First-principles data

r2SCAN with HSE06 band edges gives RuAl on InP(001) (remark: this method failed a lab check: a barrier's change between two contacts on one III–V crystal; this method failed a lab check: a barrier's change between two nitrides or other such compounds on Si or Ge) an n-type barrier height of 0.34 eV and a p-type barrier height of 0.99 eV.

r2SCAN+rVV10 with HSE06 band edges gives pentavanadium trisilicide (110) (I4/mcm) on InGaP2(100) (P-4m2) [zincblende (110)] (remark: this method failed a lab check: a barrier's change between two metals on one substrate) an n-type barrier height of 0.65 eV and a p-type barrier height of 1.13 eV.

r2SCAN gives crystalline WAlC2 on amorphous HfO2 (remark: a learned potential made the glass) a separated-electrode WF of 3.987 eV and an unrelaxed work of adhesion of 1.925 J/m².

r2SCAN+rVV10 predicts that tetraindium triselenide (010) (Pnnm) on a praseodymium oxybromide (001) (P4/nmm) substrate has a work of separation of 0.25 J/m², a shortest film–substrate distance of 3.39 Å and an interface dipole (ID) of -0.23 eV.